DFT results

1. β-silicon nitride, C interstitial, total magnetic moment 1 μB for q = +1 and 2 μB for q = 0, metastable configuration at q = +1: HISS (remark: this method missed its lab check) transition level ε(+/0) measured from the VBM 1.53 eV, transition level ε(+/0) measured down from the CBM 5.09 eV
2. 2H-tungsten diselenide [P6$_3$/mmc], Li at the W position: DD-RSH-CAM lowest stable charge state q -2 e
3. glassy InGaZnO$_4$, O atom (bonded to 2 In and 1 Ga; 3.72 Å from the defect) at an O vacancy (charge 0; the missing O was bonded to 2 In and 1 Zn; nearest metals In at 1.8 Å, In at 1.8 Å, Zn at 2.9 Å, Zn at 3.4 Å and Ga at 3.6 Å): HSE06 on r2SCAN geometries (remark: such values missed their lab check; a learned potential made the glass) ¹⁷O QCC (C_Q) 4.44 MHz
4. a-Al$_2$O$_3$ with an OH site density of 7.2 sites/nm², inhibitor layer of hexanethiol (bound by HexSH + OH* → C6H13S* + H2O), 1.11 nm² supercell: rev-vdW-DF2//r2SCAN+rVV10 (remark: r2SCAN+rVV10 missed its lab check on layers' densities and losses; one patch of a glass that a learned potential made; the slab has a lower form) number of molecules per unit area at saturation (until sites run out or further molecules gain over 0.5 eV less than the first) 4.5 molecules per nm²
5. amorphous In-Ga-Zn-O (In:Ga:Zn = 2:1:2), Zn atom (bonded to 5 O; to 4 O without the defect; 3.00 Å from the defect) at interstitial H (charge -1; as a hydroxyl; nearest metals Zn at 2.6 Å, In at 2.7 Å, In at 2.7 Å, In at 2.8 Å and Zn at 3.0 Å): r2SCAN (remark: such values missed their lab check; a learned potential made the glass; metals trap two of the electrons, and in HSE06 such forms are almost never as stable as charge +1; includes a lasting rearrangement of the glass) ⁶⁷Zn quadrupolar coupling constant C_Q 28.5 MHz, quadrupole asymmetry parameter η 0.47
6. amorphous SiO2 with 4.1 OH per nm², reaction [CH3O3S]* + MoO2Cl2 → Cl* + [CH3O3S]MoO2Cl at a full inhibitor layer of methanesulfonic acid (bound by MeSO3H + OH* → CH3SO3* + H2O; 3.4 per nm²), 1.45 nm² cell, gas at 10 Pa: transition-state theory on optB88-vdW//r2SCAN+rVV10 (remark: not checked against measurements; an unconfirmed saddle; one patch of a glass that a learned potential made; the slab has a lower form; with estimated vibrations) log10 of net reaction events per site per second at 250 °C, disregarding competing reactions -10.0, log10 of net reaction events per site per second at 400 °C, disregarding competing reactions -7.8, log10 of net reaction events per site per second at 550 °C, disregarding competing reactions -6.4
7. Mo(NtBu)2(NMe2)2 adsorbed on Si(100)-(2×1), with one Cl on each dimer atom, adsorbed as the whole molecule, 0.42 per square nanometre: r2SCAN+rVV10 (remark: the gap nearly closes, so it's sensitive to the cell and method) sum of the net atomic Bader charges over the adsorbate 0.02 e, E$_{vac}$(after adsorption) − E$_{vac}$(before adsorption) -0.08 eV
8. amorphous In-Ga-Zn-O (In:Ga:Zn = 1:3:2), Ga atom (bonded to 4 O; 2.67 Å from the defect) at an O vacancy holding two H (charge +2; as one H on metal and a hydroxyl; the missing O was bonded to 2 In and 1 Ga; nearest metals Ga at 1.9 Å, In at 2.1 Å, In at 2.2 Å, Ga at 3.2 Å and Ga at 3.2 Å): r2SCAN (remark: not checked against measurements; a learned potential made the glass; without the cell's charged background, about 0.2 eV higher per unit of positive charge; with the core hole its sign may differ) initial-state Ga 1s binding energy relative to the average for gallium in the defect-free film 0.21 eV, initial-state ΔBE(Ga 1s) vs. the same atom without the defect 0.20 eV
9. HfSiO$_4$ with an amorphous structure, reaction Hf-O + H2O → Hf-OH + H-O of one molecule with one Hf-O bond, for a representative 1.98 Å bond between the Hf under attack (bound to 6 O) and the leaving-group O (bound to 1 Si and 1 Hf, bond angle 134°): r2SCAN+rVV10 (remark: this method missed its lab check on reaction energies; a learned potential made the glass; other bonds change too; the search is unsure in glasses with a metal; the attacked bond doesn't fully break) net reaction energy E$_{rxn}$ (reference: molecule in vacuum and empty glass matrix, negative values favorable) -0.04 eV
10. non-crystalline Ga-Zn oxide of metal composition Ga:Zn = 2:1, O atom (bonded to 3 Ga; 2.90 Å from the defect) at an O vacancy (charge 0; the missing O was bonded to 2 Ga and 2 Zn; nearest metals Ga at 1.4 Å, Ga at 1.6 Å, Zn at 2.1 Å, Zn at 2.6 Å and Ga at 3.4 Å): r2SCAN (remark: such values missed their lab check; a learned potential made the glass) ¹⁷O QCC (C_Q) 5.42 MHz, quadrupole asymmetry parameter η 0.25
11. the reaction Al(CH3CH(CH2)CH3)2I* → Al(CH3CH(CH2)CH3)I* + CH3CH(CH2)CH3* on Al/Sc-terminated Al3Sc(111): harmonic transition-state theory on RPBE//rev-vdW-DF2 log₁₀(k_−1/s⁻¹), reverse step, per site with θ = 1 for each reacting adsorbate, T = 300 °C 4.4, reactive sticking coefficient at 300 °C (log10) -10.7
12. HfCp(NMe2)3 adsorbed on W(110), with half a layer of O in threefold hollows (2×1), coverage 0.88 per nm², reacted: split into HfC9H17N2 (on O and W) and C2H6N (on W), 1 Hf-N bond opened: r2SCAN+rVV10 (remark: not checked against measurements; other products may be lower) reactive adsorption energy from the gas (negative if exothermic) -2.56 eV